Crystal & Symmetry & System & Functional & Remark & Result \\
\hline
zinc-blende ZnS & F-43m & Au on Zn's site, net spin 2 μB at charge +1 and 1 μB at charge 0 & DFT (r2SCAN) & from an extrapolated curve; such barriers missed their lab check, and real ones can be far lower & nonradiative hole capture barrier in the Marcus approximation, charge state 0 before capture 0.01 eV \\
zircon-type hafnium silicate & - & diffusion of interstitial Ag, path: the lowest for long-range travel along one line, charge 0 & DFT (r2SCAN) & a rival form or path lies close; the supercell may bias an open shell's anisotropy; it may have changed its form; not checked against measurements & migration energy E_m at ΔV/V_0 = +1.5% (hydrostatic) 0.106 eV; migration energy at -2% biaxial strain in the (001) plane 0.042 eV; migration energy at +1% strain under uniaxial stress along [100], most favorable orientation 0.146 eV \\
S at the Se site of monolayer GeSe in its puckered, phosphorene-type phase (free-standing) & - & - & hybrid DFT (HSE06) & such sites, shapes and spins missed their lab check & total magnetic moment (spin only) in charge state 0 0.0 Bohr magnetons; S–Ge bond length to the nearest neighbor (q = 0) 2.39 Å; Bader charge on S (q = 0) -0.92 e; total magnetic moment (spin only) in charge state -2 0.0 Bohr magnetons; S–Ge bond length to the nearest neighbor (q = -2) 2.25 Å; Bader charge on S (q = -2) -0.81 e \\
bare (110)-oriented molybdenum surface & - & Ti atom (bonded to 4 I, and to 4 Mo of the surface) of intact adsorbed TiI4, coverage 0.89 × 10¹⁴ cm⁻² & PBEsol ΔSCF on r²SCAN+rVV10 geometries & its lab check passed, but had no case like this; partly dissociated, with a bond stretched by over 18%; its calibration, in a metal, may not carry over; at best metastable, as a reacted form is lower; less sure for a transition metal in a compound & Ti 2p3/2 core-level binding energy relative to E_F (calibrated against one experimental peak) 453.89 eV \\
β-phase Si₃N₄ (0001) surface with areal densities of 6.0 NH₂/nm² and 6.0 NH/nm² & - & band of the symmetric N-H stretch of weakly hydrogen-bonded NH2 bonded to Hf and Si (2 modes per cell) at the reacting site after the step N-H* + N-Hf(NH2)3* → (N)2Hf(NH2)2* + NH3 (earlier: HfCl4 binds at N-H and loses Cl as HCl, then NH3 replaces the grafted group's Cl with NH2, releasing HCl (three times)), in-plane cell area of 1.5 nm² & r²SCAN+rVV10 & the product may have lower forms & mean length of the bonds involved in the stretch 1.018 Å; k_∥ (Cartesian, interatomic, along the bond) 39.4 eV/Å²; d_HB(H···N) 2.27 Å \\
the aqueous half-reaction [MoO2Cl2(OH)(H2O)]⁻ + e⁻ ⇌ [MoOCl2(OH)3]²⁻ & - & - & r²SCAN-D4/SMD//B3LYP-D4 with no outer waters and a literature proton hydration energy & the same calculation in ωB97M-V/SMD missed its lab check; the method's mean absolute error on like measurements is 0.26 V & standard redox potential (vs. SHE) -0.71 V \\
beta-gallium oxide & - & Mo atom occupying a Ga lattice site, 4-fold O-coordinated Ga site, mean distance 1.84 Å, total magnetic moment 0 μB for q = +3 and 1 μB for q = +2, metastable configuration for q = +2 & DD-r²SCAN & such values missed their lab check & classical (Franck-Condon) emission energy for radiative electron capture at charge +3 1.97 eV; vertical defect-to-conduction-band transition energy, initial charge +2 4.59 eV \\
wurtzite aluminum nitride & - & Zn atom occupying an Al lattice site neighboring an Al vacancy, charge 0, spin 1, about Cs symmetry, nucleus: Al with 4 N at 1.87 to 1.88 Å, 5.11 Å from the atom with the most spin, mean of 2 alike & PBEsol on HSE06 geometries & the ground state is unsure; may be spin-contaminated & quadrupole coupling constant C_Q(²⁷Al) 2.67 MHz; net spin within the atom's Voronoi cell 0.002 electrons \\
sublimation 1/2 Ti2(dmae)4(C2H4O2)2(s) → TiC10H24N2O4(g) (C2H4O2 has SMILES [O-]CC[O-]) & - & molecular solid, space group: P1̄, formula units per primitive cell: 1 & r²SCAN-D4//rev-vdW-DF2 & the same calculation in rev-vdW-DF2 missed its lab check on differences between like compounds & ΔE_sub (static, no vibrations) 130.9 kJ mol⁻¹; ΔH_subl at T = 298 K 127.1 kJ mol⁻¹ \\
H-terminated Si(110) except at the reaction site & - & reaction SiH2Cl2(g) → SiH2Cl* + Cl* (dissociative adsorption) at two top atoms that face each other across a trough (bare Si and bare Si), A = 1.25 nm² per surface cell & HSE06-D3(BJ)//r²SCAN+rVV10 & r2SCAN+rVV10 missed its lab check on barriers; a lower path may exist & E_a (relative to the adsorbed state) 0.35 eV; transition state energy with respect to the isolated reactants -0.09 eV; E_a,rev 2.46 eV; E_a,overall (largest energy increase from any state to a later one) 0.35 eV \\
the aqueous oxidation of the Si-H bond of SiF3-H by H2SO5 & - & 3 further explicit waters, etchant at 1 mol/L, its parts already together, multistep oxidation & ωB97M-V/C-PCM//B3LYP-D4 & this method missed its lab check & free energy of activation ΔG_act (25 °C, max. rise from reactants or any prior minimum) 117.2 kJ mol⁻¹; decadic logarithm of the Eyring–Polanyi rate per bond in s⁻¹ at 25 °C with the pre-formed etchant complex at 1 mol dm⁻³ -7.7 \\
4H-silicon carbide & - & C on the Si site neighboring a N atom occupying a C lattice site, 4H polytype, charge -1, Cs symmetry, atom: the defect's N, with 3 Si as neighbours & DFT (r2SCAN) & - & on-site IFC along the stiffest principal axis (rest of the lattice fixed) 30.2 eV/Å²; on-site force constant along the intermediate principal axis (all other atoms fixed) 29.6 eV/Å²; lowest eigenvalue of the single-atom Hessian (all other atoms frozen) 10.8 eV/Å² \\
amorphous In-Ga oxide (In:Ga = 3:1) & - & In atom (bonded to 6 O; 2.82 Å from the defect) at an O vacancy with one H 2.3 Å away (charge -1; as H on metal; the missing O was bonded to 4 In; the metals nearest to the vacant site are Ga at 1.6 Å, In at 2.2 Å, In at 2.3 Å, In at 2.6 Å and In at 3.7 Å) & DFT (r2SCAN) & such values missed their lab check, which had only other elements; a learned potential made the glass; it may ionize in a larger cell; metals trap two of the electrons, and in HSE06 such forms are almost never as stable as charge +1 & ¹¹⁵In C_Q 133 MHz; EFG asymmetry parameter η 0.56 \\
fluorinated α-Al₂O₃(0001) with 15.3 F/nm² & - & reaction Al(dmae)2* + F* + Hdmae(g) → Al(dmae)3* + HF(g) (dmae = 2-dimethylaminoethoxide) at a top Al atom (originally bonded to 3 O and 3 F), surface area of 1.37 nm² per cell & HSE06-D3(BJ)//r²SCAN+rVV10 & not checked against measurements; a state may be metastable; crowded by its periodic images & ΔE of ligand uptake 0.54 eV \\
an O vacancy with added H near the interface of amorphous ZrO2 on amorphous SiO2 & - & 0.3 Å into the amorphous ZrO2 from interface 1 & HISS & one site in one model; a metastable level in HSE06; includes a wider rearrangement of the stack; its depth differs with its charge; the same calculation in HSE06 missed its lab check & trap energy E_T − E_V for the 0/-1 transition, with respect to the a-ZrO₂ valence band 4.11 eV \\
(1̄11) face of bare monoclinic ZrO₂ & - & ordered monolayer of the carboxylic acid C13H23F3O2 (R-COOH → RCOO* + H*, R = 12,12,12-trifluorododecyl, H* on a surface anion), 2-molecule cell, 4.51 molecules/nm² & r²SCAN+rVV10 on rev-vdW-DF2 geometries & not checked against measurements & ΔE_rxn per molecule (vs uncoated surface + gas, negative if favourable) -2.94 eV \\